First-principles data

* MgAl2GeO6 (R3): r²SCAN+D3(BJ)-ATM hole mass (harmonic mean over directions) 2.152 m_e
* mercury lead chloride (HgPb2Cl4) (C2/m, No. 12): r²SCAN+rVV10+SOC volume 33.3 Å³ per atom
* niobium gallium carbide MAX phase, (0001)-plane biaxial strain: -0.75%: DFT-PBEsol lowest optical phonon at the zone centre (negative if imaginary) 82.87 cm⁻¹
* HfPb2GeN4 (Cm, No. 8): DFT-r2SCAN mean distance from the Pb site to its 3 nearest neighbours 2.398 Å